Task: estimate the PBEsol on HSE06 geometries result for an O vacancy (charge 0; 0.2 Å into the amorphous SiO2 from the interface; nearest its centre are Si at 1.3 Å, Si at 1.4 Å and O at 2.3 Å) in a stack of SiO2/Si(001) (model 2) (remark: atoms' shifts narrowly missed their lab check; one small model of the interface).
Answer: initial-state Si 2p binding-energy shift caused by the defect (one atom 3.3 Å from the defect's centre, the higher in value of 2 sorts there) 0.17 eV, initial-state Si 2p binding-energy shift caused by the defect (one atom 3.4 Å from the defect's centre) 0.09 eV, initial-state O 1s binding-energy shift caused by the defect (one atom 3.7 Å from the defect's centre) -0.03 eV, initial-state Si 2p binding-energy shift caused by the defect (mean over 2 atoms 3.8 Å from the defect's centre) 0.02 eV, initial-state O 1s binding-energy shift caused by the defect (one atom 4.0 Å from the defect's centre, the lower in value of 2 sorts there) -0.08 eV and initial-state O 1s binding-energy shift caused by the defect (mean over 2 atoms 4.0 Å from the defect's centre, the higher in value of 2 sorts there) -0.01 eV